First-principles data

Formula & Symmetry & Case & Functional & Remark & Electron work function [eV] & observed \\
\hline
rock-salt HfC & Fm-3m & (110) surface, 6.6 Å film & WC & - & 3.34 & HfC (Fm-3m): work function = 3.3 eV (approximate value) \\
hcp Al(0001) surface & - & 7.0 Å film & DFT-PBE & - & 3.94 & Al (phase not stated): work function = 4.28 eV (electrode, literature value used for barrier calculation) \\
HfSnTeSSe2 & - & sheet & WC & doubtful & 5.72 & - \\
Pb & - & (001) film, about 7 Å thick & DFT-PBE & - & 3.71 & - \\
Ag & - & (0001) film, about 12 Å thick, with Ge for the outermost Ag & DFT-PBE & - & 4.20 & - \\
FeCo2(11-20) surface & P-6m2, #187 & 7.3 Å film & DFT-PBEsol & - & 4.32 & - \\
SrB6(110) surface & Pm-3m, #221 & 14.8 Å film & DFT-HSE06 & - & 5.00 & SrB6 (Pm-3m): work function = 2.67 eV (thermionic emission) \\
CuZr2 & - & (001) film, about 11 Å thick, with Ti for the outermost Zr & DFT-PBEsol & - & 3.85 & - \\
Ni2GaAs & Pmn21 & (100) surface, 6.9 Å film & DFT-PBEsol & - & 4.73 & - \\
AuGa & Pnma & (100) surface, 15.5 Å film & DFT-r2SCAN & - & 4.46 & - \\
BaPtSb(11-20) surface & P-6m2, #187 & 11.5 Å film & DFT-r2SCAN & - & 3.58 & - \\
ordered W0.5Mo0.5N(11-20) surface & P3m1, #156 & 4.2 Å film & DFT (LDA) & - & 4.41 & - \\
Al2NP(11-20) surface & R-3m, #166 & 6.3 Å film & DFT (LDA) & - & 4.61 & - \\
PdPb2 & I4/mcm & (101) surface, 11.3 Å film & DFT-PBE & - & 3.97 & - \\
Ni3In2Bi2(110) surface & C2/m, #12 & 4.0 Å film & DFT-PBEsol & - & 3.98 & - \\
L10 CoNi(110) surface & - & 8.6 Å film & DFT (LDA) & - & 5.18 & - \\